Computed values

bare Mo(110), N atom (in C2H6N; bonded to 2 C, and to 2 Mo of the surface) of the adsorbed product of the step Hf(NMe2)4 → Hf(NMe2)3* + NMe2*, coverage 0.89 per nm²; r2SCAN ΔSCF on r2SCAN+rVV10 geometries (remark: its lab check passed, but had no case like this; the product may have lower forms); Fermi-referenced N 1s XPS binding energy calibrated to a single measured peak: 398.47 eV
tetragonal STO, Al_Ti, charge +1, spin 1, about C1 symmetry, nucleus: Al with 6 O at 1.87 to 1.94 Å, part of the defect, 1.94 Å from the atom with the most spin; PBEsol on HSE06 geometries (remark: some of the distortion may be the host's own); ²⁷Al CQ: -1.51 MHz; spin density integrated over the atom's Voronoi cell: -0.011 electrons
8-formula-unit anatase TiO2 cell containing 1 Sc_Ti and 1 F_O, lowest arrangement found, stress-free, space group Cmm2, the ideal anatase cell's axes a ≤ b, single domain at 0 K and fixed strain; DFT (LDA) (remark: the same calculation in r2SCAN+rVV10 missed its lab check); average static dielectric constant: 41.1; static dielectric constant ε0 in the a direction: 42.3; static dielectric constant along b: 57.5; total (ionic + electronic) dielectric constant in the c direction: 23.3
TiN(100) slab, initially bare, with Cl surface coverage of 1.4 atoms per square nanometre, removal of one surface atom as TiCl(g), 0.71 nm² supercell; RPBE//r2SCAN+rVV10 (remark: not checked against measurements; an upper bound); lowest removal energy found among the sites, with any ligands supplied by the surface: 6.90 eV
neutral Ir atom interacting with a neutral Bi atom in vacuum, lowest-energy state found, with respect to the isolated atoms; scalar-relativistic CCSD(T) (remark: not checked against measurements; lacks spin-orbit coupling, which matters here); interaction potential at an internuclear distance of 2 Å: 0.293 eV; interaction potential at an internuclear distance of 2.2 Å: -2.299 eV; interaction potential at an internuclear distance of 2.4 Å: -2.768 eV
adsorbed CH3CHCH on Si–Ti-terminated C54-TiSi2(131) (lattice constants ordered a < b < c); rev-vdW-DF2 (remark: this method missed its lab check); formation energy (reference species: CH4(g), H2(g)): 1.68 eV
clean β-Si3N4(0001) surface, Cl atom (in BCl2; bonded to B) of reacted BCl3 (split into BCl2 (on N and Si) and Cl (on Si)), θ = 0.67 nm⁻²; r2SCAN+rVV10 (remark: the surface is metastable, as it has a lower form; other products may be lower); d_Cl-B: 1.74 Å; height along the surface normal, measured from the adsorbate-free slab's topmost heavy atom: 2.1 Å
low-density a-InGaZnO4 (ρ = 4.75 g/cm³), O atom (bonded to 1 In, 1 Ga and 1 Zn at 1.84 to 2.18 Å), non-defective cell, melt-quench realization 5; DFT-r2SCAN (remark: such values missed their lab check; a learned potential made the glass); ¹⁷O C_Q: 4.51 MHz; electric-field-gradient (EFG) asymmetry η: 0.06